First-principles data

| Compound | Space group | Method | Remark | max. atomic moment [Bohr magnetons] | Magnetization [T] | Unsigned degree of spin polarisation at EF [%] | Energetic preference for ferromagnetism over the lowest-lying alternative ordering [meV per magnetic atom] |
|---|---|---|---|---|---|---|---|
| IrRh3Sr2 | R-3m, #166 | r²SCAN | the magnetic order is undecided | 0.35 | 0.09 | 19 | 3 |